Computed values

formula & symmetry & system & method & remark & density of states within about 0.4 eV of the Fermi level [states/eV per atom] \\
\hline
SnZrNb$_2$O$_8$ & #25 & - & PBEsol & doubtful & 0.495 \\
ZrRuCo$_5$Ge$_6$ & #35 & (010) in-plane biaxial strain of +3% & PBE & - & 0.851 \\